{"compound": "ZrPt4Hg4", "space_group": "I4/mmm", "method": "MACE-MPA-0 (machine-learned potential)", "formation energy [eV atom⁻¹]": -0.08}